At the PET-OMat-S (machine-learned potential) level, the cesium potassium tantalum chloride CsKTaCl6 in I-4m2 shows a cell volume per atom of 31 Å3/atom.
At the PBE level, PbSiS3 in R3c shows a theoretical max. energy gap near E_F of 1.804 eV and a theoretical gap between the highest occupied and lowest unoccupied levels of 1.804 eV.
According to r2SCAN, the (100) surface of D022 NbPd3 in I4/mmm (7.8 Å film) has a work function φ of 4.7 eV.
According to r2SCAN, the (11-20) surface of MgCdSSe in P3m1 (4.2 Å film) has an IP of 6.6 eV.